Simulation summary

Crystal; Case; Method; Remark; Transition-state energy relative to that on the clean surface, both referenced to the gas phase [eV]
reaction Rh(C2H4)2(Cp)* → Rh(cyclo[CCHCHCHCH])(C2H4)2* + H* on Rh(211) precovered with 7.9 O per nm²; 1.78 nm² cell; RPBE//rev-vdW-DF2; "the barrier may be too high, as the path starts above the reactants' lowest state; the clean surface was searched harder than the layer; the clean surface's value is doubtful"; 2.97